Computed values

## Ca2PdAs (P21/m, #11)
r²SCAN results
cell volume per atom: 23.9 A^3/atom

## Ac2CoRhO6 (P21/c, #14)
r2SCAN+U results
magnetic moment: 0.40 μ_B/atom

## Cs2TlCrBr6 (Fm-3m, #225)
r2SCAN+U+rVV10 results
cell volume per atom: 34.9 A^3/atom

## Fr2AgBiI6 (Fm-3m, #225)
r2SCAN+rVV10 results
average QTAIM charge of Fr: 0.85 e
average QTAIM charge of Ag: 0.42 e
average QTAIM charge of Bi: 1.15 e
average QTAIM charge of I: -0.55 e